Calculated properties

At the PET-OMat-S (machine-learned potential) level, Ni3Cu4 (C2/m) shows a volume of 11.3 Å³ per atom. At the PBEsol level, K2MoO2S2 (C2/c) shows a volume of 22.9 Å³ per atom. At the PBEsol level, a Pt dopant on a W site (Pt_W) in D019 WIr₃ (site fraction 1/6) shows a substitution energy of 2.04 eV. According to mBEEF, the (100) surface of NbWMo4 (Cmm2) (6.3 Å film) has a density of states within about 0.2 eV of the Fermi level of 0.946 states/eV per atom. According to rev-vdW-DF2, PtPdSe3S (Cm) has a formation energy of -0.31 eV per atom. At the PET-OMat-S (machine-learned potential) level, a neutral Na vacancy in Na2BaSiSe4 (I-42m) (32-atom cell, from the pure elements) shows a formation energy of 2.27 eV. At the AM05 level, Sr₂Pd₄GeBi₃ (No. 115) shows a density of states within about 0.4 eV of the Fermi level of 0.513 states/eV per atom. According to HSE06, ScHf₂ZrN₄ (No. 10) has a density of states within about 0.4 eV of the Fermi level of 0.241 states/eV per atom.